Calculated properties

| Compound | Space group | System | Theory | Strain energy [meV atom⁻¹] | σ_uniaxial (tensile > 0) [GPa] |
|---|---|---|---|---|---|
| MgZn6O7 | No. 12 | under uniaxial strain of +1.2% in the [010] direction | DFT-PBEsol | 0.822 | 2.405 |